First-principles data

Formula, System, Theory, Remark, Reaction energy for separately adsorbed reactants and products [eV]
reaction N2H4* → 2 NH2* on Rh(111) precovered with 2.5 Me-amd per nm², "1.57 nm² cell, Me-amd: N,N'-dimethylacetamidinate", rev-vdW-DF2, not checked against measurements, -1.30